DFT results

When Cs₃NpPu₂Se₆ [C2/m, monoclinic] is calculated with r²SCAN+rVV10, the formation energy from the elements is -1.82 eV/atom.

When Fe₂PtAu [P4/mmm, tetragonal] is calculated with r²SCAN, the formation energy from the elements is -0.12 eV/atom.